Calculated properties

1. Ru5Si3(110) [Pbam]/Ge(110) [Fd-3m] interface: r2SCAN+rVV10 (remark: this method failed a lab check: work of separation) work of separation 3.28 J/m²